Computed values

orthorhombic Hf0.5Zr0.5O2(100) on amorphous SiO2, Zr atom (bonded to 7 O at 1.99 to 2.71 Å; 6.9 Å from the defect's centre; 1.3 Å into the orthorhombic Hf0.5Zr0.5O2 from the interface) at interstitial H (charge +1; 1.0 Å into the amorphous SiO2 from the interface) in a stack | r2SCAN ΔSCF on HSE06 geometries (remark: atoms' shifts narrowly missed their lab check; one small model of the interface; the alloy is an ordered stand-in) | Zr 3d core-level shift vs. the average line in pristine orthorhombic Hf0.5Zr0.5O2: 0.30 eV